Calculated properties

Formula, Space group, System, Theory, Remark, Result
Au6Ag5In, -, "thin (001)-oriented layer, ~12 Å slab cut parallel to {110} of the tetragonal parent structure, with Pd occupying the outermost Au sites", DFT-HSE06, -, work function 4.4 eV
Pt3AgCu2Al2, Pmmm, "neutral Al vacancy, 32-atom cell, from the pure elements", r2SCAN+D3(BJ)+SOC, doubtful: it includes the strain energy of another functional's geometry, E_f 2.4 eV
rhombohedral Sc2InGaN4, "R3m, No. 160", "substitutional Cd on the In site (Cd_In), 1 out of 4", BEEF-vdW, -, calculated width of the largest electronic gap close to E_F 1.065 eV; calculated ε(lowest unoccupied) − ε(highest occupied) 0.000 eV
(11-20) rhombohedral CdSn2As2 surface, "R-3m, No. 166", 4.0 Å thin film, optB88-vdW, -, DOS near E_F (about ±0.2 eV) 0.458 states/eV per atom
monoclinic Bi2Se3 (bismuth(III) selenide), "P21/m, No. 11", "(100) face, 21.7 Å thin film", DFT-r2SCAN, -, IP 5.8 eV
Ca2LaY, P4mm, "(110) surface, 10.5 Å film", DFT-PBEsol, -, work function 2.8 eV
(10-11) hexagonal TiAg2 surface, "P6/mmm, No. 191", 4.5 Å thin film, DFT-r2SCAN, -, DOS near E_F (about ±0.2 eV) 0.969 states/eV per atom
hexagonal Y6AlSb2, "P-62m, No. 189", "neutral Al on the Sb site (Al_Sb), periodic cell with 27 atoms", DFT-r2SCAN, -, mean outward relaxation of the nearest neighbours around the defect -0.044 Å; maximum host-atom displacement 0.085 Å
Nb2GaC MAX phase, P63/mmc, "Li substituting for Ga, 1 in 8", DFT-PBEsol, -, substitution energy E_sub 1.5 eV
orthorhombic MgCuPI, "Pmm2, No. 25", "substitutional Te on the P site (Te_P), dopant: Te, 12.5%", DFT-r2SCAN, -, unit-cell parameter a 3.753 Å; length of lattice vector b 4.348 Å; c 6.469 Å; mean dopant-site bond length (CN = 4) 2.686 Å; atomic volume change ΔΩ/Ω_0 2.310 %
monoclinic Ti3Pt4Si4, "C2/m, No. 12", -, vdW-DF3-opt2, -, DOS near E_F (about ±0.4 eV) 0.551 states/eV per atom
Rb2KYF6, P21/c, "neutral K interstitial, 40-atom cell", B3LYP, -, calculated width of the largest electronic gap close to E_F 8.105 eV; calculated ε(lowest unoccupied) − ε(highest occupied) 0.000 eV
half-Heusler TiPtGe, -, "substitutional Sc on the Pt site (Sc_Pt), 1 out of 8", DFT-HSE06, doubtful: it includes the strain energy of another functional's geometry, substitution energy E_sub 5.4 eV
orthorhombic ScAl2Te4, "Imma, No. 74", -, BEEF-vdW, doubtful: it includes the strain energy of another functional's geometry, formation enthalpy -0.6 eV atom⁻¹
monoclinic Sr2PbS3, "C2/c, No. 15", -, DFT-r2SCAN, doubtful, m_e* 0.68 mₑ
(010) orthorhombic Hf3Rh2PdGaAl2 surface, "Amm2, No. 38", 12.4 Å thin film, DFT-r2SCAN, -, work function 4.2 eV
Fr2BiF6, P-3m1, "(10-10) surface, 11.4 Å film", DFT-PBEsol, "doubtful: the average over energy may be far from the value at the Fermi level itself, and can even change the other way", DOS near E_F (about ±0.2 eV) 0.571 states/eV per atom
TaRhCuGa, F-43m, "neutral Ga-on-Rh antisite, 32-atom cell", DFT-PBEsol, -, calculated ε(lowest unoccupied) − ε(highest occupied) 0.000 eV
Mn4Co4SiGe3, Pm, -, DFT-PBEsol, -, net spin moment 1.2 μB per atom
monoclinic HfTi2GeO8, "Pm, No. 6", "neutral H in an interstitial position (H_i), periodic cell with 24 atoms", DFT-PBEsol, doubtful, total spin magnetic moment of the cell 0.996 μ_B; highest spin magnetic moment among all atomic sites 0.274 μ_B
tetragonal Ca2Ir4InGe3, "P-4m2, No. 115", "substitutional As on the Ge site (As_Ge) (4-fold site), dopant: As, 6.67%", DFT-r2SCAN, -, DOS near E_F (about ±0.4 eV) 0.388 states/eV per atom
(10-10) hexagonal SrAu2Ga surface, "P63/mmc, No. 194", 11.7 Å thin film, DFT-HSE06, -, DOS near E_F (about ±0.2 eV) 0.451 states/eV per atom
(101) tetragonal BaYCo4P4 surface, "P4/mmm, No. 123", 7.0 Å thin film, DFT-HSE06, -, calculated VBM–CBM gap 0.0 eV
Ni6CuAgSnPb11, Pm, -, DFT-r2SCAN, -, mean separation ⟨d⟩ between copper and its 2 closest neighbors 2.582 Å; mean separation ⟨d⟩ between silver and its 2 closest neighbors 2.657 Å
AuGeTe4, -, "thin (100)-oriented layer, thickness ≈ 10 Å, indices referred to the ordered cell, Se substituted for the outermost Te", HSEsol+SOC, -, calculated VBM–CBM gap 0.0 eV
(100) tetragonal VSiSb surface, "P4/nmm, No. 129", 7.0 Å thin film, DFT-r2SCAN, -, work function 4.3 eV
monoclinic Fe5Co3Pt8, "Pm, No. 6", -, DFT-r2SCAN, -, unit-cell parameter a 5.430 Å; length of lattice vector b 3.721 Å; c 11.19 Å
(110) cubic CuZnBi surface, "F-43m, No. 216", 10.9 Å thin film, HISS, -, calculated VBM–CBM gap 0.0 eV
(110) monoclinic CaY3Bi4 surface, "P2/c, No. 13", 11.2 Å thin film, DFT-r2SCAN, -, E_surf 0.7 J m⁻²
Hg4ZnS5, I-4m2, -, DFT-PBEsol, -, second-order elastic constant C44 26.88 GPa; Poisson's ratio (Hill) 0.372; isotropic aggregate V_P 3.528 km/s; S-wave velocity of the polycrystalline material 1.595 km/s; Debye temperature from elastic constants 185.4 K
Cu8Ge, I4/mmm, "(100) surface, 3.8 Å film", DFT-HSE06, -, work function 4.0 eV
orthorhombic copper germanate, -, "substitutional Sn on the Cu site (Sn_Cu), 1 out of 6", rVV10, "not the ground state; doubtful: the moment doesn't fit the electron count, so bands are partly filled on this k-mesh", total spin magnetic moment of the cell 3.271 μ_B; highest spin magnetic moment among all atomic sites 0.497 μ_B